Q: What does r2SCAN with HSE06 band edges give for a native Ge interstitial in orthorhombic Ge3 O8 Sn1 [Immm] (optimal growth conditions for forming the defect) (remark: further charges may be stable)?
A: The formation energy with Fermi level in mid gap is -0.06 eV.